Computed values

the gas-phase dissociation Ca(O2CH) → Ca + O2CH / B2GP-PLYP-D3(BJ)//ωB97X-D3(BJ) (remark: not checked against measurements) / bond dissociation energy at 0 K: 4.80 eV
vapor-phase Co(SiH3)(CO) splitting into neutral Co(CO) and SiH3 fragments / ωB97M-V//ωB97X-D3(BJ) (remark: not checked against measurements; spin-contaminated) / bond dissociation energy at 0 K: 2.80 eV
the gas-phase dissociation W(CO)3(NH3) → W(CO)3 + NH3 / B2GP-PLYP-D3(BJ)//ωB97X-D3(BJ) (remark: not checked against measurements) / bond dissociation energy at 0 K: 1.68 eV
gas-phase BaH2 fragmenting into BaH and atomic hydrogen / PBE0-D3(BJ)//ωB97X-D3(BJ) (remark: not checked against measurements) / bond dissociation energy at 0 K: 2.32 eV
gas-phase dissociation HfH(vinyl)3 → Hf(vinyl)3 + H / PBE0-D3(BJ)//ωB97X-D3(BJ) (remark: not checked against measurements) / bond dissociation energy at 0 K: 3.22 eV
gas-phase dissociation AlCl(OiPr) → Al(OiPr) + Cl / B2GP-PLYP-D3(BJ)//ωB97X-D3(BJ) (remark: not checked against measurements) / bond dissociation energy at 0 K: 2.97 eV
gas-phase InF(NH2) fragmenting into In(NH2) and atomic fluorine / ωB97M-V//ωB97X-D3(BJ) (remark: not checked against measurements) / bond dissociation energy at 0 K: 3.13 eV
gas-phase dissociation YCl2(OiPr) → YCl(OiPr) + Cl / r2SCAN-D4//ωB97X-D3(BJ) (remark: not checked against measurements) / bond dissociation energy at 0 K: 5.28 eV
the gas-phase dissociation SnMe3(OSiH3) → SnMe3 + SiH3O / r2SCAN-D4//ωB97X-D3(BJ) (remark: not checked against measurements) / bond dissociation energy at 0 K: 4.16 eV
gas-phase dissociation Si(NH2)(OMe) → Si(OMe) + NH2 / ωB97M-V//ωB97X-D3(BJ) (remark: not checked against measurements) / bond dissociation energy at 0 K: 4.52 eV
gas-phase dissociation SnHEt3 → SnHEt2 + C2H5 / ωB97M-V//ωB97X-D3(BJ) (remark: not checked against measurements) / bond dissociation energy at 0 K: 2.75 eV
gas-phase dissociation Ag(dmae) → Ag + dmae, dmae: 2-dimethylaminoethoxo / r2SCAN-D4//ωB97X-D3(BJ) (remark: not checked against measurements) / bond dissociation energy at 0 K: 1.90 eV
the gas-phase dissociation BMe2(OSiMe3) → BMe(OSiMe3) + CH3 / B2GP-PLYP-D3(BJ)//ωB97X-D3(BJ) (remark: not checked against measurements) / bond dissociation energy at 0 K: 4.22 eV
gas-phase dissociation SnF4(PMe3) → SnF3(PMe3) + F / PBE0-D3(BJ)//ωB97X-D3(BJ) (remark: not checked against measurements) / bond dissociation energy at 0 K: 4.73 eV
gas-phase GeBr3I fragmenting into GeBr2I and atomic bromine / ωB97M-V//ωB97X-D3(BJ) (remark: not checked against measurements) / bond dissociation energy at 0 K: 2.92 eV
the gas-phase dissociation MoCl3(NCMe)2 → MoCl2(NCMe)2 + Cl, NCMe: acetonitrile / r2SCAN-D4//ωB97X-D3(BJ) (remark: not checked against measurements) / bond dissociation energy at 0 K: 3.54 eV